Calculated properties

Within AM05, HfTi4N5 (space group R-3m) is found to have an electronic density of states near the Fermi level (within about 0.4 eV) of 0.407 states/eV per atom.
Within GGA-PBEsol, Ag8OF3 (space group P-3m1) is found to have an electronic density of states near the Fermi level (within about 0.4 eV) of 0.157 states/eV per atom and a mixing energy relative to Ag2F and Ag2O in the P-3m1 structure of -6.797 meV/atom.
A neutral Sn-on-Pb antisite in SnPb2SiGe4 (space group Amm2) (32-atom cell) was studied in GGA-PBE, where its electronic density of states near the Fermi level (within about 0.4 eV) equals 0.160 states/eV per atom.
Within GGA-PBEsol, a 2D form of TaWSe4 is found to have an electronic density of states near the Fermi level (within about 0.4 eV) of 0.488 states/eV per atom.
Within LDA, an In(Ga) center in Ti2Ga (space group P63/mmc, no. 194) (substitution level 1/12) is found to have an electronic density of states near the Fermi level (within about 0.4 eV) of 1.038 states/eV per atom.
Li3CoN2 (space group C2/c) was studied in GGA-PBE, where its electronic density of states near the Fermi level (within about 0.4 eV) equals 0.384 states/eV per atom, its spin polarisation in the vicinity of the Fermi level equals 5.91 % and its max. atomic spin moment m_s equals 0.208 Bohr magnetons.
Within RPBE, ZnAl3C3 (space group R3m, no. 160) (remark: doubtful) is found to have an electronic density of states near the Fermi level (within about 0.4 eV) of 0.387 states/eV per atom.
Within GGA-PBEsol, an Al(Si) center in NiSi (space group Pmmn, no. 59) (substitution level 1/16) is found to have an electronic density of states near the Fermi level (within about 0.4 eV) of 0.255 states/eV per atom.
ZrTi2Cr2N5 (space group R3m, no. 160) was studied in r²SCAN, where its electronic density of states near the Fermi level (within about 0.4 eV) equals 0.252 states/eV per atom, its spin polarisation in the vicinity of the Fermi level equals -14.94 % and its max. atomic spin moment m_s equals 2.253 Bohr magnetons.
Si3CSn2 (space group Imm2, no. 44) was studied in GGA-PBEsol, where its electronic density of states near the Fermi level (within about 0.4 eV) equals 0.185 states/eV per atom.
Within revPBE+D3(BJ), a neutral C(i) center in Al2Cu (space group C2/m, no. 12) (36-atom host supercell) is found to have an electronic density of states near the Fermi level (within about 0.4 eV) of 0.337 states/eV per atom.
W3ReO12 (space group P4/mmm, no. 123) was studied in GGA-PBEsol (remark: doubtful), where its electronic density of states near the Fermi level (within about 0.4 eV) equals 0.116 states/eV per atom.
A Zn(Al) center (next to 6 Al and 8 Ru) in Ru2Cu3Al5 (space group P4/mmm, no. 123) (substitution level 1/20) was studied in vdW-DF2, where its electronic density of states near the Fermi level (within about 0.4 eV) equals 0.340 states/eV per atom.
Hf2Zr2CN3 (space group P-3m1, no. 164) was studied in SCAN, where its electronic density of states near the Fermi level (within about 0.4 eV) equals 0.247 states/eV per atom.
Within r²SCAN, an O(N) center in W2AlN (space group P63/mmc, no. 194) (substitution level 1/8) is found to have an electronic density of states near the Fermi level (within about 0.4 eV) of 0.508 states/eV per atom.
TaNb4N5 (space group P-6m2, no. 187) was studied in GGA-PBEsol, where its electronic density of states near the Fermi level (within about 0.4 eV) equals 0.149 states/eV per atom.